DFT results

Task: estimate the HSE06 ΔSCF on r2SCAN+rVV10 geometries result for a surface Ti atom (bonded to 5 O, and to Br of the adsorbate; 1.6 Å below the adsorbate-free surface's top heavy atom; one of 4 alike) beside intact adsorbed HfBr4 on OH-terminated anatase TiO2(001) (4.7 terminal OH nm⁻²) (at a coverage of 0.78/nm²) (remark: its lab check passed, but had no case like this; the real surface's full reconstruction is left out; its calibration, in a metal, may not carry over; less sure, as electrons probably drifted into a level that the hole pulls down; less sure for a transition metal in a compound).
Answer: binding energy Eb of the titanium 2p3/2 level with respect to the vacuum level of the surface without adsorbates (calibrated to one measured line) 463.28 eV